Simulation summary

[SOGGA11] MgIn2SnO6 (P-3m1, trigonal) (remark: doubtful): mean electronic relative permittivity = 5.041, long-wavelength refractive index (mean over directions) = 2.245
[PET-MAD-S 1.6+D3(BJ) (machine-learned potential)] Rb2PdF3I (Amm2, orthorhombic): shear modulus (Hill average) = 12.25 GPa, Young's modulus (Hill average) = 31.91 GPa, Poisson's ratio (Hill average) = 0.303, longitudinal speed of sound in a polycrystal = 3.004 km/s, transverse speed of sound in a polycrystal = 1.597 km/s, elastic Debye temperature = 187.4 K